AlTaN2 [#186]
functional: r²SCAN
atomic volume: 10.6 Å³/atom

Ta12Nb12Sn7C12 [#187], (0001)-oriented surface
functional: r²SCAN
work function: 5.12 eV